We ran r2SCAN+rVV10 on Ni substituting for Pt in CoPt3 (Pm-3m) (1 in 24) (remark: doubtful) and found that its net spin moment of the cell is 24.94 μB.